Computed values

formula  symmetry  case  functional  result
(001)-oriented tetragonal TiV$_{3}$ surface  P4/nmm  12.5 Å film  DFT-HSE06  work function 3.3 eV
tetragonal Fe$_{5}$GaP  P4/mmm  -  PBEsol+SOC  density of states within about 0.4 eV of the Fermi level 0.848 states/eV per atom; largest spin moment on one atom 2.286 μB; largest orbital moment on one atom, in size 0.069 μB